First-principles data

## BaSrIn2O6 in Fm-3m
MACE-MPA-0 (machine-learned potential) results
remark: doubtful: the cell and its end members may not have kept one structure
energy of mixing from BaInO3 and SrInO3 in the Pm-3m structure: 2.999 meV/atom